formula	symmetry	system	theory	remark	result
trigonal GaAl3N3P	P3m1	-	GGA-PBEsol	doubtful: it includes the strain energy of another functional's geometry	formation energy -0.95 eV/atom
zinc(II) sulfide	-	(10-10)-oriented slab, thickness ~10 Å, O replacing the outermost S atoms	GGA-PBE	-	ionization potential 5.68 eV
orthorhombic ordered Sc0.75In0.25N	Cmmm	O incorporated on the N sublattice (next to 2 In and 4 Sc), site fraction 1/16	LDA	-	substitution energy -2.86 eV
(110) zinc-blende magnesium selenide surface	F-43m	film thickness 8.4 Å	HSE06@PBE	-	ionization potential 6.87 eV
HfSn2Te4SSe	-	atomically thin sheet	GGA-PBE	-	theoretical band gap 0.00 eV
Ti3CrMo2N6	P-6	-	PET-OMat-S (machine-learned potential)	-	formation energy -0.90 eV/atom
trigonal HfTi2NbN4	P3m1	Bi incorporated on the Ti sublattice (site 1 of 2), site fraction 1/8	WC	-	density of states within about 0.4 eV of the Fermi level 0.407 states/eV per atom
monoclinic Zn2PBr	P2	-	HSEsol	-	theoretical band gap 1.19 eV
Ba2Te3	I41md	-	PET-OMAD-S (machine-learned potential)	-	volume 36.0 Å³/atom
rhombohedral Hf2CO	R-3m	-	GGA-PBEsol	-	density of states within about 0.4 eV of the Fermi level 0.272 states/eV per atom
monoclinic MgScIn5HfO12	C2	-	GGA-PBE	-	volume 15.2 Å³/atom
orthorhombic ordered Hf0.75Zr0.25O2	Pmm2	-	GGA-PBE	-	lattice constant a 3.610 Å; lattice constant b 7.217 Å; lattice constant c 5.248 Å
TiW7	Cmmm	(010) surface, 11.2 Å film	r²SCAN	-	surface energy 3.36 J/m2
orthorhombic Au2Tl3Ga	Fmm2	-	PET-OMAD-S (machine-learned potential)	-	elastic Debye temperature 88.58 K
Sn2GeSb6Te12	-	sheet	HSE06@PBE	-	theoretical band gap 0.94 eV
trigonal ordered CuGa0.5In0.5O2	P-3m1	neutral missing Ga atom, 32-atom simulation cell, with respect to the elemental phases	PET-OMat-S+D3(BJ) (machine-learned potential)	-	formation energy 6.61 eV
monoclinic Ge2BiSb3Te8	Pm	atomically thin sheet, thickness 1 layer	rSCAN	doubtful	ionization potential 5.36 eV
SrCu2Sb2	P4/nmm	(100) surface, 4.6 Å film	GGA-PBE	-	mean distance to the nearest neighbour 2.701 Å; distance between the film's outermost nuclei 2.993 Å; shortest distance between two atoms 2.586 Å
MgCdSTe	P3m1	(11-20) surface, 6.5 Å film	GGA-PBEsol	-	ionization potential 5.80 eV
monoclinic ordered LuTa0.5Nb0.5O4	P2	neutral missing Lu atom (site 2 of 2), 24-atom simulation cell, with respect to the elemental phases	PET-OMat-S (machine-learned potential)	-	formation energy 14.26 eV
trigonal GeSi4C	P3m1	-	GGA-PBEsol	-	density of states within about 0.4 eV of the Fermi level 0.135 states/eV per atom
ScAlN2	P4/mmm	(110) surface, 4.3 Å film	GGA-PBEsol	-	mean distance to the nearest neighbour 2.039 Å; distance between the film's outermost nuclei 2.258 Å; shortest distance between two atoms 1.931 Å
(100) monoclinic niobium diarsenide surface	C2/m	film thickness 8.1 Å	LDA	-	mean distance to the nearest neighbour 2.597 Å; distance between the film's outermost nuclei 6.323 Å; shortest distance between two atoms 2.550 Å
monoclinic PdSeS	P2_1/c	Br incorporated on the Se sublattice, site fraction 1/8	GGA-PBEsol	-	lattice constant a 5.586 Å; lattice constant b 5.687 Å; lattice constant c 7.440 Å; mean distance from the doped site to its 3 nearest neighbours 2.615 Å; change in volume per atom -1.256 %